Simulation summary

At the MACE-MPA-0 (machine-learned potential) level, TiNi3 [Fm-3m] (remark: without LO-TO splitting) shows a maximum zone-center phonon frequency (no LO-TO splitting) of 223 cm⁻¹.